[vdW-DF-cx] Ag2Sn [I4/mmm]: DOS near E_F (about ±0.2 eV) = 0.328 states/eV per atom
[r²SCAN+D3(BJ)] W2ReS5Se [Cm], sheet, 2 layers: DOS near E_F (about ±0.2 eV) = 0.407 states/eV per atom
[GGA-PBEsol] CaRhBi2 [P4/nmm], (100) surface, 9.0 Å film: DOS near E_F (about ±0.2 eV) = 0.328 states/eV per atom
[r²SCAN+rVV10] Hf5Ru4Co (101) surface [P4/mmm], 12.5 Å slab: DOS near E_F (about ±0.2 eV) = 0.437 states/eV per atom
[LDA] CaAu2GaGe [P4/nmm]: DOS near E_F (about ±0.2 eV) = 0.406 states/eV per atom
[r²SCAN] TaSi (001) surface [P213], 7.5 Å slab: DOS near E_F (about ±0.2 eV) = 0.445 states/eV per atom
[HSE] ZrMnGe (100) surface [I4/mmm], 11.3 Å slab: DOS near E_F (about ±0.2 eV) = 0.445 states/eV per atom, spin polarisation in the vicinity of the Fermi level = -3.85 %, maximum spin magnetic moment on a single atom = 4.532 μB
[LDA] titanium aluminide (010) surface [Pmma], 17.4 Å slab: DOS near E_F (about ±0.2 eV) = 1.132 states/eV per atom